First-principles data

bare C54-phase TiSi₂(001), surface Ti atom (bonded to 8 Si, and to N of the adsorbate; 0.2 Å above the adsorbate-free surface's top heavy atom; one of 2 alike) beside intact adsorbed Hf(NEtMe)4, adsorbed at an areal density of 0.64/nm² by RPBE ΔSCF on r2SCAN+rVV10 geometries (remark: its lab check passed, but had no case like this; the thin slab distorts; the surface is metastable, as it has a lower form; its calibration, in a metal, may not carry over) => Ti 2p3/2 core-level binding energy relative to EF (calibrated against one experimental peak) 454.17 eV
hydroxylated anatase TiO2(001), with 4.7 terminal OH per nm², surface Ti atom (bonded to 5 O, and to Br of the adsorbate; 1.6 Å below the adsorbate-free surface's top heavy atom; one of 4 alike) beside intact adsorbed HfBr4, coverage 0.78 per nm² by HSE06 ΔSCF on r2SCAN+rVV10 geometries (remark: its lab check passed, but had no case like this; the real surface's full reconstruction is left out; its calibration, in a metal, may not carry over; less sure, as electrons probably drifted into a level that the hole pulls down; less sure for a transition metal in a compound) => EB(Ti 2p3/2) (adsorbate-free surface E_vac = 0, calibrated to one experimental line) 463.28 eV
clean TiN(100), surface Ti atom (bonded to 5 N, and to Si of the adsorbate; level with the adsorbate-free surface's top heavy atom) beside reacted SiMe2Cl2 (split into C2H6ClSi (on Ti) and Cl (on Ti)), adsorbed at an areal density of 0.86/nm² by RPBE ΔSCF on r2SCAN+rVV10 geometries (remark: its lab check passed, but had no case like this; its calibration, in a metal, may not carry over; other products may be lower) => Ti 2p3/2 core-level binding energy relative to EF (calibrated against one experimental peak) 454.74 eV